Calculated properties

Calculations on a two-dimensional crystal of ordered W0.5Mo0.5S2 (in-plane εxx = εyy = +3%) with HSE06@PBE yield an ionization potential (IP) of 5.87 eV.
Calculations on cadmium selenide (space group Fm-3m) with PET-OMat-S (machine-learned potential) (remark: without LO-TO splitting) yield an ω_max(Γ) of 79 cm-1. In the lab, CdSe (wurtzite, P63mc) shows a zone-centre TO phonon of 166 cm⁻¹ (single crystal, A1).
Calculations on Bi2RuFeO6 (space group R3) (+1% biaxial strain parallel to (0001)) with DFT-PBE yield a total magnetic moment per atom of 0.38 μ_B/atom.
With DFT-PBE, we obtain for MgAu (space group R-3m) (remark: doubtful: it relaxed to a cell whose proportions differ from the given one's by over 8%) a heat of formation of -0.39 eV per atom.
Calculations on K2As2SnS6 (space group P-3) with DFT-PBE yield a heat of formation of -0.61 eV per atom.
With HSEsol, we obtain for Pb3HfTi2O9 (space group Cmmm) a calculated bandgap energy of 3.24 eV.
Calculations on TiW2NbSi4 (space group Pmm2) with DFT-PBE yield a cell volume per atom of 15.3 Å³ per atom.
Calculations on CuFeSeTe (space group Pmm2) with rev-vdW-DF2 yield a mass per unit volume of 6.429 g cm⁻³, a mean nearest-neighbour distance of 2.459 Å, a unit cell dimension a of 3.792 Å, a lattice constant b of 3.808 Å, a unit-cell parameter c of 5.831 Å and a ⟨dNN⟩ (Cu site, 8-fold coordination) of 2.596 Å.